Simulation summary

Ga1 N1, complex formed by a N-site vacancy and Al incorporated on the Ga sublattice, N↑ − N↓ equivalent to 1 μB at q = +2 and 0 μB at q = +1 by HSE06 (remark: one charge is never the lowest (negative U); the pair isn't bound at some charges; such energies were too low in their lab check) -> E_em for electron capture at q = +2 (vertical, if radiative) 1.79 eV, vertical photoionisation energy for hole release from charge state +2 1.43 eV
H interstitial in amorphous In-Sn-Zn-O (In:Sn:Zn = 3:1:2), site-averaged by HSE06 + transition-state theory with r²SCAN prefactors (remark: a learned potential made the glass; not checked against measurements; in r2SCAN it would probably ionise first at some sites; a larger cell would probably lower r2SCAN's barrier at some sites; leaves out hops that are too fast for the theory, which lowers the mean) -> lg(k/s⁻¹) for the lowest-barrier H jump from metal to metal at 400 °C in charge state -1 7.2
Si2 Ti1 in Fddd, free-standing wire, 2.03 nm across and running along [100],, crystal axes a, b, c in increasing length, each repeating unit containing 111 atoms as Ti37Si74 by PBEsol on rescaled r²SCAN geometries (remark: not checked against measurements) -> excess energy with respect to bulk at 0 K 0.373 eV/atom, energy relative to bulk, normalised to the nominal surface area (T = 0 K) 2.19 J/m2
gaseous BMe2(CH2SiMe3), name: dimethyl(trimethylsilylmethyl)borane by B2GP-PLYP-D3(BJ)//ωB97X-D3(BJ) -> first vertical ionization energy 9.85 eV, adiabatic ionization energy (AIE) 8.95 eV
amorphous W39Si23N38 by r2SCAN (remark: not checked against measurements; a learned potential made the glass) -> mean number of N neighbors of a Si atom (within 2.2 Å) 2.3
Al3 Ru2 in I4/mmm, vacancy-assisted Mn migration, substitutional on the Al site, paired with an Al vacancy, chemical potentials limited by the elemental phases or spontaneous vacancy formation, competing compounds neglected by PBEsol on r²SCAN geometries (remark: the same calculation in r2SCAN missed its lab check; an upper bound; diffusion in real samples may be far faster) -> activation energy of diffusion with equilibrium vacancies, Ru-rich 2.87 eV, activation energy of diffusion with equilibrium vacancies, Al-rich 3.99 eV
zircon (ZrSiO4), interstitial Mo by r²SCAN with HSE06 band edges (remark: a lower state may be missing; a further charge may be stable) -> most positive stable charge state 6 e, lowest stable charge state q -2 e
clean Pt(111), ordered monolayer of the sulfonic acid C10H5F17O3S (R-SO3H → RSO3* + ½ H2, R = 1H,1H,2H,2H-perfluorodecyl), grafting density 3 molecules/nm², 1 per simulation cell by rev-vdW-DF2 -> number of gauche dihedrals in the tail chains 0 per cell, average number of molecule–surface bonds 2 per molecule, average O(molecule)–Pt(surface) bond distance 2.18 Å